Calculated properties

(112) Rh3PdIn4 surface (No. 139) by r²SCAN -> work function Φ 4.53 eV
Cu3Te (No. 166) by r²SCAN -> ρ 7.13 g/cc, ΔE vs. competing phases 47 meV atom⁻¹, cohesive energy (E_coh) 3.50 eV atom⁻¹, D(EF) 0.51 per eV per atom
HfIrAs (No. 62) by r²SCAN -> ρ 15.11 g/cc, ΔE vs. competing phases 131 meV atom⁻¹, cohesive energy (E_coh) 6.32 eV atom⁻¹, D(EF) 0.13 per eV per atom
LaTiTaO6 (No. 149) by r²SCAN -> G 58 GPa, modulus of elasticity 153 GPa
Gd2LuMg2Si3O11N (No. 82) by HSE -> calculated smallest direct band-gap energy Eg,dir 3.80 eV, calculated band gap with SOC 3.79 eV
SiTe2 (I-42d) by HSE -> calculated smallest direct band-gap energy Eg,dir 2.15 eV, calculated band gap with SOC 1.36 eV
V5Mn4Fe2 (R-3m) by r²SCAN -> magnetic moment per atom 0.39 μB per atom
(0001) Tl2GeO3 surface (No. 194) by r²SCAN -> specific surface energy 0.14 J/m²
Bi(TeO3)I (P21/c) by r²SCAN+D4 -> ΔHf -1.10 eV atom⁻¹
CuHgTeBr (No. 51), H_i by r²SCAN, against HSE06's band edges -> donor ionization energy 1.03 eV, acceptor charge transition level referenced to the VBM 0.75 eV, ionization energy of the deepest defect level, measured from the nearer band edge 0.75 eV, defect formation energy of interstitial hydrogen in the +1 charge state for EF at the top of the valence band 0.90 eV
PtCuBe2 (No. 225) by r²SCAN -> ρ 10.87 g/cc, ΔE vs. competing phases 9 meV atom⁻¹, cohesive energy (E_coh) 4.77 eV atom⁻¹, D(EF) 0.29 per eV per atom
MgCd2Se3 (No. 36) by r²SCAN+rVV10 -> bulk modulus K 53 GPa
chromium(III) tantalate (CrTaO4) (No. 113) by r²SCAN -> V/N 10.9 Å³ per atom
ScB3C3 (P-62m), start: r²SCAN by G0W0@r²SCAN -> min. Eg^dir (G0W0, r2SCAN start) 1.43 eV, Eg,dir − Eg (G0W0 on r2SCAN) 0.40 eV
(114) Ni2CuSi surface (No. 139), without spin polarization by r²SCAN -> work function Φ 4.79 eV
Sc3CoGa2 (No. 123) by r²SCAN -> largest site-resolved magnetic moment 1.50 μ_B, saturation magnetisation μ_0M_s 0.00 T, abs((N_↑ − N_↓)/(N_↑ + N_↓)) at EF 0.00 %, energy change from FM to the most stable non-FM ordering -9 meV per magnetic atom
aluminium phosphide (AlP) (No. 61), (100) surface, against: water by r²SCAN+rVV10 -> ionization energy (IE) calculated with a semilocal XC functional 5.84 eV, semilocal electron affinity χ = E_vac − EC 3.52 eV
BiAlO3 (Pcca) by r²SCAN -> electron Fröhlich coupling constant α 2.14, electron Fröhlich polaron binding energy E_pol 102.3 meV, large-polaron mass m_pol (electrons) 0.592 m_e, Fröhlich hole–LO-phonon coupling constant α 3.79, large hole polaron binding energy 185.6 meV, effective mass of the large hole polaron 2.911 m_e
HfV2N3 (No. 71) by r²SCAN -> ρ 8.81 g/cc, ΔE vs. competing phases 40 meV atom⁻¹, cohesive energy (E_coh) 6.51 eV atom⁻¹, D(EF) 0.27 per eV per atom
Zn14InGa3O20 (No. 10) by GGA-PBEsol -> ΔHf -1.57 eV atom⁻¹
Ni8In7SnO24 (No. 146) by r²SCAN -> ρ 6.96 g/cc, ΔE vs. competing phases 66 meV atom⁻¹, cohesive energy (E_coh) 4.55 eV atom⁻¹, D(EF) 0.12 per eV per atom
Ge2Te2Se (No. 36) by r²SCAN+rVV10 -> magnetic moment per atom 0.00 μB per atom
KBaLaSiO5 (No. 46) by r²SCAN -> magnetic moment per atom 0.00 μB per atom
LiMg2Zn3Be3ScSe10 (No. 6) by r²SCAN -> bulk modulus K 60 GPa